Ti4V2CN [P-3m1, #164] by hybrid DFT (HSE06) => calculated band gap 0.00 eV
rock salt gallium arsenide by TASK => calculated band gap 0.00 eV; vs measured: GaAs (phase not stated): band gap 1.42 eV (298 K, direct, high purity)
NdHI2 [P63/mmc, #194], under +2.25% shear between [11-20] and [0001] by MS-PBEl (remark: doubtful: the cells may be in different spin or electronic states, so their differences needn't come from the stated change) => calculated band gap 1.51 eV
Ir2Cu3 [C2/m] by hybrid DFT (HSE06) => calculated band gap 0.00 eV